Calculated properties

huanzalaite (MgWO₄); r²SCAN; enthalpy of formation: -2.65 eV per atom; vs experiment: formation enthalpy = -345.2 kcal/mol (298 K)
Sr₂TeH₂ in I4/mmm; MS2; average volume per atom: 22.6 Å³ per atom
CsNaLiP in R3m; GGA-PBEsol; average volume per atom: 29.7 Å³ per atom
Mg₂Cd₄SeTe₅ in P3m1; DFT-LDA; average volume per atom: 31.4 Å³ per atom